Simulation summary

## monoclinic AlGa3N3P in Cm, no. 8
PBEsol results
shear modulus (Hill average): 80.70 GPa
Young's modulus (Hill average): 204.8 GPa
Poisson's ratio (Hill average): 0.269
Vickers hardness (empirical estimate): 12.19 GPa
longitudinal speed of sound in a polycrystal: 7.218 km/s
transverse speed of sound in a polycrystal: 4.057 km/s